First-principles data

formula & system & method & remark & ¹⁷O a_iso [MHz] & ¹⁷O HFC tensor principal value of least magnitude [MHz] & principal ¹⁷O hyperfine coupling constant of intermediate magnitude [MHz] & largest-magnitude principal value of the ¹⁷O hyperfine tensor [MHz] \\
\hline
a-InGaZnO4 model prepared by cooling at 3 K/ps & O atom (neighbours Ga at 1.79 Å (which has 3 O), In at 2.08 Å (6 O), Zn at 2.30 Å (5 O); 3.08 Å from the defect) at an O vacancy (charge +1; the missing O was bonded to 2 In, 1 Ga and 1 Zn; nearest metals Ga at 1.6 Å, Zn at 2.0 Å, In at 2.1 Å, In at 2.5 Å and Zn at 3.3 Å) & r2SCAN & not checked against measurements; a learned potential made the glass; this form is never the stable one in HSE06 & -10.6 & 3.4 & 4.0 & -39.3 \\